Computed values

ZrTiMoCu in F-43m, #216, neutral Ti$_\text{Mo}$, 32-atom cell by DFT (LDA) => density of states N(E) averaged over approximately E$_{F}$ ± 0.4 eV 0.846 states/eV per atom